B2GP-PLYP-D3(BJ)//ωB97X-D3(BJ) predicts that gaseous GeH2(CF3) (name: dihydrido(trifluoromethyl)germanium) (remark: not checked against measurements) has a vertical ionization potential of 9.34 eV, an IE_ad of 8.37 eV, a VEA of 1.63 eV, an adiabatic electron affinity of 2.38 eV and a vertical electron detachment energy of the anion of 3.04 eV.

HSE06-D3(BJ)//r²SCAN+rVV10 predicts that a full inhibitor layer of butanethiol (bound by BuSH + OH* → C4H9S* + H2O) on Si(100)-2×1 fully covered by H–Si–Si–OH dimers with the same orientation along the row (inhibitor coverage 3.4 nm⁻² (molecules), 1.18 nm² cell) (remark: r2SCAN+rVV10 missed its lab check on layers' densities and losses; this layer may not form) has a mean reaction energy, ΔE_rxn, per molecule of -0.34 eV and a re-adsorption reaction energy of the least strongly bound molecule of -0.27 eV.

harmonic transition-state theory on rev-vdW-DF2 gives the dissociation of adsorbed MoO2Br2 into adsorbed MoOBr2 and O on Br-precovered Mo(110) (3.6 Br atoms per nm²) (supercell area of 1.12 nm²) (remark: this method missed its lab check on clean surfaces' barriers; the layer rearranges into a higher form than its reference, and a lower one may exist; it may split as it lands; may be too fast, as any rise to the separated fragments isn't counted) a log10 kf(200 °C) in s⁻¹ of 5.4, a log10 kf(300 °C) in s⁻¹ of 6.7 and a log10 kf(400 °C) in s⁻¹ of 7.7.

r²SCAN ΔSCF predicts that a Ga atom (with a share of the trapped electrons; neighbours O at 1.93, 1.95, 2.05 and 2.12 Å; nearest metal Zn at 2.66 Å; 1.61 Å from the defect) at an O vacancy (charge 0; the missing O was bonded to 1 Ga and 2 Zn; nearest metals Ga at 1.6 Å, Zn at 1.7 Å, Zn at 1.7 Å, Zn at 3.0 Å and Zn at 3.2 Å) in amorphous mixed oxide of indium, gallium and zinc in the atomic proportions 5:1:3 (remark: not checked against measurements; a learned potential made the glass) has a Ga 2p chemical shift in binding energy, referenced to the average of all Ga sites in the defect-free film of 0.00 eV.

DFT-r2SCAN gives a Ga atom (neighbours O at 1.81, 1.83 and 1.87 Å; nearest metal Ga at 3.12 Å; 1.88 Å from the defect) with the most spin in its sphere at an O vacancy (charge +1; the missing O was bonded to 2 Ga and 1 Zn; nearest metals Ga at 1.9 Å, Zn at 1.9 Å, Ga at 1.9 Å, Ga at 3.1 Å and Ga at 3.3 Å) in amorphous mixed oxide of indium, gallium and zinc in the atomic proportions 1:2:1 (remark: a learned potential made the glass; the structure isn't a minimum in HSE06; this form is never the stable one in HSE06) a l = 0 component of the spin population in the atom's PAW augmentation sphere of 0.047 electrons, a p-orbital spin population in the atom's PAW sphere of 0.069 electrons and a d-orbital spin population in the atom's PAW sphere of 0.006 electrons.

scalar-relativistic Hartree-Fock gives a free pair of neutral nickel and tin atoms (lowest-lying state found, central collision (b = 0), energy in the centre-of-mass frame) (remark: not checked against measurements) a closest-approach distance at 1 eV of 2.170 angstrom, a closest-approach distance at 3 eV of 1.968 angstrom, a closest-approach distance at 10 eV of 1.657 angstrom, a closest-approach distance at 30 eV of 1.389 angstrom, a closest-approach distance at 100 eV of 1.108 angstrom and a closest-approach distance at 300 eV of 0.863 angstrom.

r²SCAN-D4//ωB97X-D3(BJ) predicts that the gas-phase ion-pair formation e⁻ + AuMe(CNMe) → AuMe⁺ + CNMe⁻ (as loosely held pieces) + e⁻ (CNMe: methyl isocyanide) (remark: not checked against measurements) has a thermochemical threshold at 0 K of 11.55 eV.

transition-state theory on r²SCAN+rVV10 (no better than guessing on published processes) gives the initial uptake of tricarbonyl(trimethylenemethane)ruthenium after the inhibitor trimethoxy(propyl)silane (100 Pa; a layer with a one-molecule gap in each cell wherever it stays) on clean tungsten (110) versus OH-terminated amorphous SiO2 (4.1 OH/nm²) (gas-phase precursor at a pressure of 10 Pa) (remark: this method missed its lab check on sticking probabilities; first steps on ideal surfaces, not a film's selectivity; one patch of a glass that a learned potential made; the reference surface relaxed to a lower form; the slab has a lower form; this approach missed its lab check on selectivity) a log10(R_W(110)/R_SiO2) for uptake at 150 °C of 7.6.

r²SCAN+rVV10 gives the reaction F(g) → F(surface) on initially bare diamond(100), with symmetric dimers (2×1), after adsorbing 4.0 F per nm² (1.01 nm² cell) (remark: this method missed its lab check on metals; r2SCAN+rVV10's magnetism here may be an artefact) a cumulative average reaction energy up to this coverage, starting from zero of -4.84 eV.

DFT-r2SCAN gives the substitutional Cu-Ti pair (both on Al sites) in aluminum (Fm-3m) (cell with 108 lattice sites, actual separation 4.03 Å, nominal site separation 3.99 Å, 4 mutual host neighbours) a shortest Ti-Al interatomic distance of 2.80 angstrom and an off-centre shift of titanium relative to its lattice site of 0.00 angstrom.

optB88-vdW//rev-vdW-DF2 gives the reaction SiH2Cl2* → SiHCl2* + H* on Si-terminated CoSi2(111) precovered with 6.3 CH2CHCH2 per nm² (supercell area of 1.12 nm²) (remark: the same calculation in rev-vdW-DF2 missed its lab check on clean surfaces' barriers; the surface itself rearranges; the search may have missed a lower arrangement of the layer; the barrier may be too low, as DFT didn't follow the whole path; a lower path may have been missed) a transition-state energy relative to the adsorbed reactant of 2.04 eV and an apparent activation barrier, referenced to the gas-phase reactant of 1.47 eV.

DFT-PBEsol gives the band of the Si-N stretch of NH2 bonded to Si (mixed with the motion of the slab's own bonds; 3 modes per cell) at the reacting site before the step N-H* + Hf(NMe2)4 → N-Hf(NMe2)3* + HNMe2 on (0001) surface of β-Si3N4 bearing 6.0 NH2 and 6.0 NH per square nanometer (1.5 nm² surface cell) a d_avg of the bonds involved in the stretching mode of 1.732 angstrom.